{"formula": "ZrSi2Nb2N5", "sg": "R3m", "xc": "DFT (LDA)", "remark": "doubtful: it includes the strain energy of another functional's geometry", "heat of formation [eV/atom]": -1.29}